Calculated properties

crystal & space group & functional & remark & formation energy [eV per atom] \\
\hline
CuGePSe & R3m & LDA & doubtful: it includes the strain energy of another functional's geometry & -0.15 \\
Pb2Sn2SeTe2S & Pm & vdW-DF3-opt2 & doubtful: it includes the strain energy of another functional's geometry & -0.43 \\
NaAgTeI6 & R3 & rVV10 & - & -0.75 \\
Ti4AlCN2 & P63/mmc & LDA & doubtful: it includes the strain energy of another functional's geometry & -1.54 \\
Hf3Zr3MnSn2 & P-62m & r2SCAN & - & -0.35 \\
ordered Sr0.75Ca0.25Ag2 & C2 & PET-OMAD-S (machine-learned potential) & - & -0.26 \\
HfZrNbN2 & R3m & r2SCAN & - & -1.48 \\
Ba2AgSbO6 & I4/m & MACE-MPA-0 (machine-learned potential) & - & -1.83 \\
Rh4Ag5 & I4/mmm & SOGGA & doubtful: it includes the strain energy of another functional's geometry & 0.31 \\
Cd2ZnS2Te & Imm2 & r2SCAN+SOC & doubtful: it includes the strain energy of another functional's geometry & -0.72 \\
Co8CuIrAl10 & P2/m & MS1 & doubtful: it includes the strain energy of another functional's geometry & -0.66 \\
ordered Mg0.25Zn0.75O & C2/m & MACE-MPA-0 (machine-learned potential) & - & -1.84 \\
MgSbSe3 & R-3 & PBEsol+D3 & - & -0.50 \\
Pd5BiSe2 & I4/mmm & PET-MAD-S 1.6 (machine-learned potential) & doubtful: it includes the strain energy of another functional's geometry & -0.26 \\
Sr3Cu2Ge3 & Cmcm & WC & doubtful: it includes the strain energy of another functional's geometry & -0.47 \\
TaMoRu5Co & I4mm & PBEsol & - & -0.10 \\
FeIr2 & C2/m & HSE06 & not the ground state; doubtful: it includes the strain energy of another functional's geometry & -0.07 \\
ordered Nb0.5Ta1.5C & C2/m & TPSS & doubtful: it includes the strain energy of another functional's geometry & -0.65 \\
Ag4SiGeSe2Te4 & Cm & HSE06 & - & -0.20 \\
Cd2HgO3 & R-3m & LDA & doubtful: it includes the strain energy of another functional's geometry & -1.03 \\
Hf3Zr3CoAlIn & P-6 & r2SCAN & - & -0.28 \\
Mg2Zn2Al & P4/mbm & LDA & doubtful: it includes the strain energy of another functional's geometry & -0.04 \\
CsRbBr2F12 & R-3m & vdW-DF & doubtful: it includes the strain energy of another functional's geometry & -1.60 \\
Rb2ZrCl4Br2 & I4/m & MS2 & doubtful: it includes the strain energy of another functional's geometry & -2.04 \\
TiNb4C4 & I4/m & OFR2 & doubtful: it includes the strain energy of another functional's geometry & -0.77 \\
Nb2TiVO8 & Cmmm & MS0 & doubtful: it includes the strain energy of another functional's geometry & -2.92 \\
TiCo2NiSi2 & Pmn21 & PBEsol & - & -0.67 \\
Pb6S2Se3Te & C2/m & LDA & doubtful: it includes the strain energy of another functional's geometry & -0.56 \\
LaNi3PtGa6 & Amm2 & PBEsol & - & -0.59 \\
CoPt5Cu4 & P4/mmm & PBEsol & - & -0.11 \\
NaLiC2N2 & Pmc21 & PBEsol & - & -0.16 \\
V2AgGa & P21/m & r2SCAN+D3(BJ) & - & -0.01 \\